Simulation summary

crystal & space group & case & functional & maximum atom-resolved spin moment [μ_B] \\
\hline
hexagonal Gd2O3 & - & (11-20) surface, film thickness 3.7 Å & EV93 & 6.746 \\
PbRuTeO6 & P312 & (11-20) surface, 7.9 Å film & hybrid DFT (HSE06) & 1.141 \\